Computed values

When SnZrSi2O8 [No. 156] is calculated with DFT (PBEsol), the V/N is 22.2 Å3/atom.